[r2SCAN+rVV10] Ge(100) (2×1) surface with two H per dimer, one on each dimer atom, reaction Ge-H* + SiH(NMe2)3 → Ge-NMe2* + SiH2(NMe2)2 (ligand's swap with surface hydrogen), surface cell area 1.28 nm²: Ge-N bond length of the newly formed bond in the product = 1.86 Å